Q: What does HSE06 (relaxed in HSE06) give for self-trapped holes (a peroxide at charge +2) in amorphous In-Ga-Zn oxide (In:Ga:Zn = 2:3:1) (Fermi level at the conduction band minimum, against the perfect film) (remark: a learned potential made the glass; not checked against measurements, and a related check on crystals missed)?
A: The site-to-site scatter (1σ) in formation energy at the VBM, charge +2 is 0.50 eV.